DFT results

| Compound | Space group | Method | V/N [A^3/atom] |
|---|---|---|---|
| monoclinic Hg₂P₂Se₆ | C2/c | r²SCAN+rVV10 | 27.2 |
| monoclinic V₂SnBr₆ | C2/m | r²SCAN+rVV10 | 29.1 |
| cubic ordered Ge₀.₆₂₅Si₀.₃₇₅ | P4̄3m | r2SCAN | 21.7 |
| wurtzite BeTe | - | HSE06+D3 | 21.3 |
| Ti2FeRh | Fm-3m | r2SCAN | 14.1 |
| orthorhombic Pt₅RuNi₆ | Pmmm | r2SCAN | 13.1 |
| triclinic Mo₂WTa₂O₁₄ | P1̄ | r²SCAN+rVV10 | 13.9 |
| monoclinic BeCsSi₃P₅ | C2/c | r²SCAN+rVV10 | 21.1 |
| orthorhombic ScSbO₃ | Pnma | r2SCAN | 12.8 |
| orthorhombic Sn₂Ca₃O₇ | Cmc2₁ | r2SCAN | 13.0 |
| tetragonal ordered Sr₀.₇₅Ca₀.₂₅O₂ | I4/mcm | r2SCAN | 13.7 |
| triclinic Ni₈La₁₅SrO₃₂ | P1 | r²SCAN+U | 13.6 |